Simulation summary

At the r2SCAN meta-GGA level, Al₂Pd₄Y₃ (C2/m, monoclinic) shows a volume per atom of 20 Å³ per atom. At the r2SCAN meta-GGA level, Sc2(TeO3)3 (P63/m) shows an electron band mass of 2.30 m_e. According to r2SCAN meta-GGA, CsPrCr2O8 (P-3m1) has a formation energy of -2.4 eV/atom. At the r2SCAN meta-GGA level, Au2SiSb (R-3m) shows a volume-normalized absorption cross section of a small nanosphere in water (400–700 nm) of 7.2 μm²/μm³ and a volume-normalized absorption cross section of a small nanosphere in water (700–1350 nm) of 1.7 μm²/μm³. According to r2SCAN meta-GGA, Al₂PtPdZr₂ (P6̄m2, hexagonal) has a modulus of rigidity (G) of 48.3 GPa, a Young's modulus of 130 GPa, a lateral contraction ratio ν of 0.35, a mass per unit volume of 8.66 g/cm³, a K of 136 GPa and a universal anisotropy index A^U of 0.87. According to r2SCAN meta-GGA, CsNH₂SO₃ (Pnma, orthorhombic) has a main component V_zz of the EFG tensor at S of 3.39 ×10²¹ V/m², an EFG asymmetry parameter η at the S site of 0.05, a magnitude of C_Q(S) of 5.68 MHz and a highest zero-field quadrupole resonance frequency of the S nuclei of 2.84 MHz. According to r2SCAN meta-GGA, MnFe2Ni (I4/mmm) has an unscreened free-carrier plasma energy ħω_p of 4.42 eV, a minimum unscreened ħω_p over polarizations of 4.09 eV, a first (lowest) plasmon energy of 12.30 eV, a solar-weighted absorptance of an optically thick sample of 41 %, a light transmittance τ_v of a 10 nm layer of 15 % and a spectral width of the hyperbolic regime of 0.00 eV. According to r2SCAN+rVV10, Ag3TaSe3S (R3m) has a m_e* (∥ ab) of 0.95 m_e and an electron m* (∥ c) of 0.78 m_e.